1. Al3IrLa3Si2 (P-62m): r²SCAN shear modulus 46.5 GPa, Young's modulus of elasticity 117 GPa, transverse contraction ratio 0.26, D_calc 6.21 g/cm³, bulk modulus B 80.6 GPa, elastic anisotropy index Aᵁ 1.4
2. BaGe4LaNi2 (Amm2): r²SCAN electric field gradient (EFG) V_zz at barium nuclei -2.58 ×10²¹ V/m², Ba quadrupolar asymmetry parameter η_Q 0.60, magnitude of the Ba quadrupole coupling constant 14.7 MHz, highest nuclear quadrupole resonance frequency of barium 7.79 MHz, electric field gradient (EFG) V_zz at lanthanum nuclei -3.27 ×10²¹ V/m², La quadrupolar asymmetry parameter η_Q 0.60
3. Ag3AlMg2 (Cmmm): r²SCAN bulk modulus K 81 GPa
4. MgRhSb (Pnma): r²SCAN abs. cross section per particle volume (small sphere in water, 400–700 nm) 17 μm²/μm³, abs. cross section per particle volume (small sphere in water, 700–1350 nm) 7.3 μm²/μm³
5. Ce2PtSi2 (C2/m): r²SCAN computed electronic band gap 0.0 eV
6. HfCoRhCu (Pmmm): r²SCAN L* 81, a* -1, color parameter b* -1, CIELAB chroma C* 1
7. C4H3N2O3PZn (P21/c): r2SCAN with spin–orbit coupling SOC-induced valence-band spin splitting 0.00 meV, coefficient α of the SOC-induced valence-band spin splitting 0.00 eV Å, spin splitting Δ_CB 0.00 meV, CB spin-splitting coefficient α 0.00 eV Å
8. Ga3Pt4TaY2 (P-4m2): r²SCAN total spin magnetic moment with spin-orbit coupling 0.00 μB per formula unit
9. Au2FrRb (Amm2): r²SCAN first-neighbor distance r(Au–Au) 2.90 angstrom, shortest Rb–Au distance 3.50 angstrom, shortest Fr–Au distance 3.63 angstrom
10. Ca2O6TaV (P-1): r2SCAN+U shear modulus 99.4 GPa, Young's modulus of elasticity 251 GPa, transverse contraction ratio 0.26, D_calc 5.79 g/cm³, bulk modulus B 176 GPa, elastic anisotropy index Aᵁ 0.14
11. Ca3GeN3 (R-3): HSE06 computed minimum direct band gap 1.67 eV, bandgap calculated with spin–orbit coupling (SOC) 1.25 eV
12. Sr7Ca (Fm-3m): r²SCAN formation energy per atom 0.0 eV/atom